Calculated properties

Compound  Case  Functional  Remark  Length of the W–H bond [Å]  min. W-W bond distance [Å]  Longest W–W bond [Å]  Surface–adsorbate W–C bond length [Å]  Surface–adsorbate W–Si bond length [Å]
adsorbate-free W(110)  surface W atom (bonded to H and 10 W, and to C and Si of the adsorbate; 0.1 Å above the adsorbate-free surface's top heavy atom) beside reacted SiMe2(NMe2)2 (split into C5H15N2Si (on W) and CH3 (on W)), adsorption density 0.88 nm⁻²  r2SCAN+rVV10  other products may be lower  2.11  2.73  3.19  2.67  2.85